First-principles data

formula	symmetry	system	functional	remark	result
F-modified Si(100) (13.5 F nm⁻² added to the bare p(2×2) buckled-dimer reconstruction)	-	one impact of a neutral 25 eV Cl atom, θi = 0°, aimed at a spot 0.1 Å from the highest-lying Si atom, trajectory line 1.30 Å from F lying 0.8 Å above the top and 1.50 Å from F lying 0.6 Å above the top, T = 0 K, depth counted down from the host's highest atom, negative above it	r2SCAN molecular dynamics	one trajectory, not a mean	projectile depth in the 58 fs snapshot -1.30 Å; projectile depth in the 99.3 fs snapshot -1.25 Å; projectile depth in the 140.2 fs snapshot -1.27 Å; projectile depth in the 182 fs snapshot -1.21 Å; projectile depth in the 263.6 fs snapshot -1.13 Å; projectile depth in the 303.8 fs snapshot -1.11 Å
layered hexagonal (held flat) AlN with Y on 33.3% of the cation sites	-	clamped to the wurtzite phase's (0001) plane at -1% biaxial strain, one quasi-random Al32Y16N48 cell	HSE06 on r2SCAN+rVV10 geometries	not checked against measurements	ΔE relative to the wurtzite film 378.3 meV per formula unit
Nb at the coincidence interface of Ru(0001) with Si-terminated 3C-SiC(111)	-	one solute atom per 0.76 nm², matched at 4:3 surface cells, rotated by 30°, SiC strained by 1.4% and 1.4%	DFT (r2SCAN)	not checked against measurements; an idealized interface, with no sites tried inside the SiC	minimum segregation energy over all sites, relative to a substitutional site in bulk Ru (negative if bound) -1.00 eV
GaN(0001), with NH2 on three in four of the top Ga atoms and NH3 on the rest, after adsorbing 1.0 HCl per nm²	-	reaction HCl(g) → HCl(surface, split or whole), 1.05 nm² cell	r2SCAN+rVV10	not checked against measurements; a rebuilt layer, which a real surface needn't reach; the polar slab has an unscreened field	mean energy of reaction for building up this coverage from zero -1.48 eV
HCOOH adsorbed on Ru(10-15) precovered with 1.8 acac per nm²	-	1.69 nm² cell, acac: acetylacetonate	rev-vdW-DF2	this method missed its lab check on clean surfaces	Ead (negative = bound) -1.56 eV
gas-phase reaction between Ti(CH₃)Cl₃ and SiCl₂ yielding the insertion product Ti(SiCl₂CH₃)Cl₃	-	-	ωB97X-D3(BJ)	-	entropy of reaction at 298 K and 1 bar -169.0 J/(mol K); ZPE contribution to the enthalpy of reaction 10.0 kJ/mol
CH3O adsorbed on Mo(321) precovered with 1.8 acac per nm²	-	1.67 nm² cell, acac: acetylacetonate	rev-vdW-DF2	this method missed its lab check on clean surfaces; the layer has a lower arrangement that the search missed; the clean surface's cell may differ in width	change in adsorption energy relative to the clean surface (positive = weaker binding) -0.02 eV
fluorinated anatase TiO₂(101) carrying 10.3 F/nm²	-	reaction Ti* + F* + HNMe2(g) → Ti(NMe2)* + HF(g) at a top Ti atom (originally bonded to 4 O and 2 F), 1.16 nm² surface cell	HSE06-D3(BJ)//r2SCAN+rVV10	not checked against measurements	ΔE_uptake of the ligand 0.23 eV
amorphous indium-gallium oxide (1:5 In:Ga)	-	O atom (bonded to 4 Ga; 2.68 Å from the defect) at an O vacancy (charge 0; the missing O was bonded to 1 In and 2 Ga; nearest metals Ga at 1.4 Å, In at 2.0 Å, Ga at 2.7 Å, Ga at 2.9 Å and Ga at 3.3 Å)	LAK on r2SCAN geometries	such values missed their lab check; a learned potential made the glass; the sign means little, as η is near 1	¹⁷O quadrupolar coupling constant C_Q -2.44 MHz
As dangling bond (backed by three Ga) near the interface of HfO₂ on GaAs(110)	-	1.2 Å into the GaAs from interface 2, the lower (110) face of GaAs against HfO2, total charge 0, reaction: As• + NH3 → As-NH2 + H	RPBE	one path at one site in one model; the released atom ends up bonded, not free; the climb out of an intermediate well exceeds this barrier; more than one step, with one saddle converged; not checked against measurements	reverse reaction barrier 0.34 eV
In-Ga-Zn oxide (amorphous, 3:2:1 metal atomic ratio)	-	O atom (neighbours Ga at 1.87 Å (which has 4 O), In at 2.18 Å (6 O), In at 2.28 Å (6 O), In at 2.31 Å (6 O)), pristine structure from quench run 5	r2SCAN ΔSCF	not checked against measurements; a learned potential made the glass	ΔEB(O 1s) with respect to the pristine-film O average 0.06 eV
Ta(NMe2)5 adsorbed on hydroxylated monoclinic HfO2(001), with 7.6 bridging OH per nm²	-	molecular adsorption, coverage 0.95 nm⁻²	HSE06-D3//r2SCAN+rVV10	not checked against measurements	energy of adsorption, negative when adsorption is favorable -1.39 eV
amorphous InGaZnO₄ surface with 6.9 OH groups per nm²	-	band of the antisymmetric deformation of CH3 bonded to C (4 modes per cell) at the reacting site before the step O-AlMe(OiPr)* + H2O → O-Al(OH)(OiPr)* + CH4 (earlier: AlMe2(OiPr) monomer binds at O-H and loses Me as CH4), cell area 1.2 nm²	DFT (PBEsol)	not checked against measurements; one small patch, and a learned potential made the glass; rough, from few k-points	IR intensity per cell summed over both in-plane directions 6.2 km/mol
gas-phase dissociative ionization e⁻ + SiMe2(OEt)2 → SiMe(OEt)2 + CH3⁺ + 2 e⁻	-	-	CCSD(T)//ωB97X-D3(BJ)	not checked against measurements	thermochemical threshold Eth(0 K) 13.88 eV
reaction Si2H6* → 2 SiH3* on Co/Si-terminated CoSi(100) precovered with 3.2 Me-amd per nm²	-	1.56 nm² cell, Me-amd: N,N'-dimethylacetamidinate	harmonic transition-state theory on rev-vdW-DF2	this method missed its lab check on clean surfaces' barriers; the layer has a lower arrangement that the search missed; the saddle has no imaginary mode on a rigid slab	common logarithm of the rate constant of the back reaction in s⁻¹ per site, at 300 °C and unit coverages 4.2; log₁₀ of the reaction probability per gas-surface collision at 300 °C, without blocking by the layer -0.3
In-Ga-Zn oxide (amorphous, 3:1:2 metal atomic ratio)	-	O atom (bonded to 3 In and 1 Zn; 3.13 Å from the defect) at two interstitial H from a split H2 (charge 0; as one H on metal and a hydroxyl; the metals nearest to either H are Zn at 1.6 Å, Zn at 1.9 Å, Ga at 2.3 Å, Zn at 2.5 Å and In at 2.7 Å)	DFT (r2SCAN)	such values missed their lab check; a learned potential made the glass; includes a lasting rearrangement of the glass	¹⁷O quadrupolar coupling constant C_Q -2.19 MHz; asymmetry parameter of the nuclear quadrupole interaction 0.75
gaseous Sc(NHMe)3⁻	-	doublet, anion of: tris(methylamido)scandium	ωB97X-D3(BJ)	the ion is at best metastable	zero point energy (ZPE) 4.283 eV
amorphous indium-gallium oxide (1:1 In:Ga)	-	O atom (bonded to 1 In and 2 Ga; 3.33 Å from the defect) at an O vacancy with one H 2.1 Å away (charge -1; as H on metal; the missing O was bonded to 3 Ga; the metals nearest to the vacant site are Ga at 1.7 Å, In at 1.7 Å, Ga at 2.7 Å, Ga at 3.3 Å and Ga at 3.4 Å)	LAK on r2SCAN geometries	such values missed their lab check; a learned potential made the glass; metals trap two of the electrons, and in HSE06 such forms are almost never as stable as charge +1; includes a lasting rearrangement of the glass	¹⁷O quadrupolar coupling constant C_Q 3.24 MHz
amorphous In-Ga-Zn oxide (In:Ga:Zn = 1:3:6)	-	O atom (bonded to 3 Ga; 3.09 Å from the defect) at an O vacancy holding one H (charge -1; as H on metal; the missing O was bonded to 1 Ga and 3 Zn; nearest metals Zn at 1.9 Å, Zn at 2.0 Å, Ga at 2.1 Å, Zn at 2.7 Å and Ga at 2.8 Å)	HSE06 on r2SCAN geometries	such values missed their lab check; a learned potential made the glass; metals trap two of the electrons, and in HSE06 such forms are almost never as stable as charge +1	¹⁷O quadrupolar coupling constant C_Q 5.23 MHz
the reaction SiH3Cl* → SiH3* + Cl* on Si-terminated Mo3Si(110) precovered with 8.9 Cl per nm²	-	1.35 nm² cell	rev-vdW-DF2	this method missed its lab check on clean surfaces' barriers; the saddle has no imaginary mode on a rigid slab; the layer rearranges into a higher form than its reference, and a lower one may exist; DFT didn't follow the whole path	activation energy from the adsorbed reactant 2.66 eV; transition-state energy referenced to the vapor-phase reactant 2.42 eV
reaction [Pt(C₂H₃N₃)(H₂O)₃]²⁺ ⇌ [Pt(C₂H₃N₃)(OH)(H₂O)₂]⁺ + H⁺ in aqueous solution	-	ligand, in any protonation state: 1,2,4-triazole	LC-ωPBE-D3(BJ)/SMD//B3LYP-D4 with no outer waters and a literature proton hydration energy	the same calculation in ωB97M-V/SMD missed its lab check; the method's mean absolute error on like measurements is 4.1 log units	dissociation constant (pKa, 25 °C) 0.9
Ge	Fd-3m	periodically ordered alloy containing 1 C_Ge per 16 Ge lattice sites, charge-neutral Ge₁₅C cell with F-43m symmetry, under [111] uniaxial tensile stress, remaining stresses zero	DFT (PBEsol)	not checked against measurements; earlier instabilities weren't tested	ideal tensile strength (first maximum of the true stress) 11.0 GPa; engineering tensile strain at peak stress 20 %; change in ideal tensile strength relative to the pure host -18.9 %
tetragonal P42/nmc ZrO₂ with C occupying 1.56% of anion sites and compensating V_O on 1.56% of O sites	-	relaxed lattice, Zr₃₂CO₆₂ simulation cell	DFT (r2SCAN)	not checked against measurements	shortest lattice parameter of the pseudocubic cell 5.103 Å; intermediate-length cell edge in the pseudocubic setting 5.103 Å; maximum pseudocubic lattice parameter 5.203 Å
amorphous SiO_x network with stoichiometry x = 1.5 (represented by Si₄₄O₆₆)	-	reaction Si-O + H2 → Si-H + H-O of one molecule with one Si-O bond, at one 1.65 Å bond picked for a low product, with the attacked Si bonded to 2 O and 2 Si, and the leaving O to 2 Si at an angle of 153° to the bond	r2SCAN on r2SCAN+rVV10 geometries	the same calculation in r2SCAN+rVV10 missed its lab check on reaction energies; the glass is a bond-switching model	ΔE_rxn (vs. free molecule + empty glass, negative = favourable) 0.70 eV
H-passivated InN(0001)	-	reaction Ga(CH3)3(g) + H* → Ga(CH3)2* + CH4(g) (exchange with a surface group; the molecule's C atom bonds to the surface group's H atom, and the rest of the molecule stays on the surface) at a surface In atom, 0.75 ML H coverage, 1.30 nm² surface cell	transition-state theory on RPBE//r2SCAN+rVV10	not checked against measurements; the barrier may be largely the molecule's release from another site	decadic logarithm of the rate per available site in 1/s, from the gas phase over the barrier, at 1 Torr and 400 °C -10.2; decadic logarithm of the rate per available site in 1/s, from the gas phase over the barrier, at 1 Torr and 550 °C -8.4; decadic logarithm of the rate per available site in 1/s, from the gas phase over the barrier, at 1 Torr and 700 °C -7.1
Ru(EtCp)2 adsorbed on bare θ-TaN(0001), ending in Ta	-	molecular adsorption, coverage 1.12 nm⁻²	vdW-DF2	the same calculation in r2SCAN+rVV10 missed its lab check; partly dissociated, with a bond stretched by over 18%; the surface is metastable, as it has a lower form	energy of adsorption, negative when adsorption is favorable -3.69 eV
GeSe in the amorphous state	-	reaction Ge-Ge + H2S → Ge-SH + H-Ge of one molecule with one Ge-Ge bond, at one 2.5 Å bond picked for a low product and as typical, with the attacked Ge bonded to 3 Se and 1 Ge, and the leaving Ge to 4 Ge at angles of 82°, 107° and 112° to the bond, at the transition state	r2SCAN+rVV10	a learned potential made the glass	ν_imag (rest of the glass frozen) 225 cm⁻¹; distance d between the Ge at the site of attack and the leaving Ge 3.17 Å; separation between the Ge under attack and the incoming molecule's S 2.32 Å; distance of the transferred hydrogen atom from the molecule's sulfur atom 1.38 Å; Ge(leaving)–H(transferred) distance 2.31 Å
C	Fd-3m	substitutional Na atom, charge -1, spin 1, about C2v symmetry, nucleus: C with 4 C at 1.52 to 1.55 Å, 2.24 Å from the atom with the most spin, mean of 2 alike	DD-PBE0 on HSE06 geometries	-	carbon-13 contact hyperfine coupling 21.2 MHz; b(¹³C) (where A∥ = a + 2b) 2.39 MHz; atomic spin population (Voronoi partitioning) 0.039 electrons
wurtzite AlN	P6₃mc	Hf–S complex (Hf(Al)–S(N)), charge +1, spin 1/2, about Cs symmetry, nucleus: Al with 3 N at 1.85 to 1.86 Å and 1 S at 2.21 Å, 3.75 Å from the atom with the most spin, mean of 2 alike	r2SCAN on HSE06 geometries	the isotropic part lacks core polarization	²⁷Al isotropic hyperfine coupling constant 10.7 MHz; axial part b of the aluminum-27 hyperfine interaction (A∥ = A_iso + 2b) 1.21 MHz
B-site Cd substitutional in a freestanding hexagonal BN sheet	-	-	hybrid DFT (HSE06)	a charge is only barely stable; such values missed their lab check	(+/0) donor level above the valence band 0.11 eV; ε(+1/0) vs. vacuum -6.45 eV
the aqueous conversion of [ReO3(C2HO4)(H2O)2] (distorted octahedral, singlet, ligand bound by 1 carboxyl O, protonated at carboxyl O) to [ReO3(C2HO4)(H2O)] (octahedral, singlet, ligand bound by 2 carboxyl O, protonated at carboxyl O)	-	balanced by liquid water; ligand, in any protonation state: oxalate	PBE0-D3(BJ)/SMD//B3LYP-D4 with no outer waters	not checked against measurements	ΔG° at 25 °C -12.8 kJ/mol
YAl₃N₄	Cm	Bi atom occupying an Y lattice site, ordered phase of the alloy	hybrid DFT (HSE06)	spin-orbit coupling matters here, and is left out; the host's gap may be too narrow	(2+/+) double donor level above the valence band 1.74 eV; (2+/+) double donor level below the conduction band 1.99 eV; (+/0) donor level above the valence band 2.32 eV; donor ionization energy (+/0) 1.41 eV